gas-phase dissociative electron attachment e⁻ + Mg(tBu)Cl → Mg(tBu) + Cl⁻
functional: CCSD(T)//ωB97X-D3(BJ)
remark: not checked against measurements
thermodynamic energy threshold E_thr at 0 K: 1.30 eV

gaseous RuCpI(CO)2
functional: PBE0-D3(BJ)
shortest Ru-C bond length (center to ligand): 1.871 Å
max. Ru-C bond length (central atom to ligand): 2.261 Å
Ru-L bond length (L bound through I): 2.690 Å
intrinsic atomic orbital charge on the central Ru: 0.59 e
Bader charge of the central Ru atom: 0.74 e

amorphous InGaZnO_x (In/Ga/Zn molar ratio 1/1/4), O atom (bonded to 4 Zn; 2.72 Å from the defect) at interstitial H (charge +1; as a hydroxyl; nearest metals Zn at 2.3 Å, Zn at 2.4 Å, Zn at 2.5 Å, Zn at 2.6 Å and In at 2.7 Å)
functional: LAK on r2SCAN geometries
remark: such values missed their lab check; a learned potential made the glass
electric quadrupole coupling constant C_Q of the O-17 nucleus: 1.72 MHz

thermally driven ALD of NiSi2 on (111)-oriented, Si-terminated NiSi2 with the pulse sequence Ni(MeNC(Me)NMe)2 → SiH2Cl2, doses: 10 Pa for 2 s then 100 Pa for 10 s, with 5 s purges, Me-amd: N,N'-dimethylacetamidinate
functional: a mean-field microkinetic model on optB88-vdW//rev-vdW-DF2 (worse than guessing on published processes)
remark: this model missed its lab check; growth from the precursor alone may be false; the precursor already loosens a ligand as it lands; the model has no sink for the precursor's carbon, so any that stays limits growth; saturation is unsure, as dense layers rebuild the surface; no growth of NiSi2, with solid Si3N4 favoured; that may be false, as this functional puts deposition too far uphill; not yet steady
net Ni GPC at 100 °C: 0.018 atoms/nm²
net Si GPC at 100 °C: 0.00 atoms/nm²

structural model 3 of SiO2 on (001)-oriented Si, model's only Si atom bonded to three O and one H in the amorphous SiO2 in a stack
functional: PBEsol on HSE06 geometries
remark: atoms' shifts narrowly missed their lab check; one small model of the interface; the frozen core made Si's shifts 12% too large in test molecules; includes this model's interface dipole
initial-state Si 2p binding-energy shift (relative to the mean line inside the Si): 1.11 eV

4H-SiC (P63mc), O on C's site next to interstitial F, 4H polytype, charge 0, spin 1/2, on the quasi-cubic site of C, about Cs symmetry, nucleus: Si with 3 C at 1.84 to 1.85 Å and 1 F at 1.98 Å, with the most spin
functional: HSE06 hybrid DFT
remark: the isotropic part lacks core polarization
²⁹Si HFC Axx (principal value of smallest magnitude): -35.2 MHz
²⁹Si hyperfine parameter A2 (principal values ordered by magnitude): -35.6 MHz
²⁹Si HF tensor principal value Aii (largest in magnitude): -168 MHz

amorphous InGaZnO4 with 6.9 OH groups/nm², surface O atom (bonded to H and Ga, and to Si of the adsorbate; 0.2 Å above the adsorbate-free surface's top heavy atom) beside intact adsorbed SiH2I2, coverage 0.86 per nm²
functional: r2SCAN on r2SCAN+rVV10 geometries
remark: one small patch, and a learned potential made the glass; the surface is metastable, as it has a lower form; at best metastable, as a reacted form is lower
net Bader charge of the oxygen atom in the ground state: -1.37 e
Bader charge on O in the core-hole state, including the charge of the hole: -0.93 e

monolayer penta-PdS2 (free-standing) containing Sn_S
functional: rev-vdW-DF2
remark: such values missed their lab check
(+1/0) CTL above the VBM: -0.60 eV
(+1/0) CTL below the CBM: 1.90 eV
Fermi-level position of the +1/0 charge-state transition, with the vacuum level as zero: -6.38 eV
(0/−1) CTL above the VBM: 1.22 eV
(0/−1) CTL below the CBM: 0.08 eV
Fermi-level position of the 0/-1 charge-state transition, with the vacuum level as zero: -4.56 eV

reaction CH3C(C)CH* → CH3CC* + CH* on Al-terminated γ-TiAl(110)
functional: optB88-vdW//rev-vdW-DF2
remark: not checked against measurements
reaction energy with each species adsorbed separately: -0.39 eV

clean TiN(100) surface, bis(tert-butylimido)bis(dimethylamido)molybdenum adsorbed on a full inhibitor layer of bis(dimethylamino)dimethylsilane (bound by SiMe2(NMe2)2 → SiC4H12N* + C2H6N*; 1.1 per nm²), 1.78 nm² cell
functional: transition-state theory on r2SCAN+rVV10
remark: not checked against measurements; with estimated vibrations
Arrhenius desorption activation energy of the intact molecule at 250 °C: 0.79 eV
log10 of the attempt frequency for molecular desorption in s⁻¹ at 250 °C: 19.7
log10[k_des,mol (s⁻¹)] at 150 °C: 10.3
log10[k_des,mol (s⁻¹)] at 250 °C: 12.1

α-cristobalite SiO2(101) surface with 4.9 single silanol groups per nm², band of the Si-O stretch of OH bonded to Si (mixed with the motion of the slab's own bonds; bend of OH bonded to Si; 2 modes per cell) at the reacting site after the step O-H* + SiH2I2 → O-SiH2I* + HI, 1.6 nm² cell
functional: DFT (PBEsol)
remark: not checked against measurements; the product may have lower forms; rough, from few k-points
infrared intensity per cell, sum of the two in-plane polarizations: 39 km/mol

the reaction SiHCl3* → SiHCl2* + Cl* on Ni/Si-terminated NiSi(111)
functional: r2SCAN+rVV10//rev-vdW-DF2
remark: not checked against measurements
reaction energy with each species adsorbed separately: -1.56 eV